Calculated properties

Ag1 In1 Sr1 (space group Imm2) | DFT-r2SCAN | plasma frequency ω_p: 3.45 eV | rms electron group velocity at E_F: 4.99 ×10⁵ m/s | bulk resistivity × electron mean free path: 23.9 ×10⁻¹⁶ Ω m² | ω_p,min: 2.53 eV | largest principal value of ω_p: 4.30 eV | figure of merit ρλ along the optimal transport axis: 17.7 ×10⁻¹⁶ Ω m²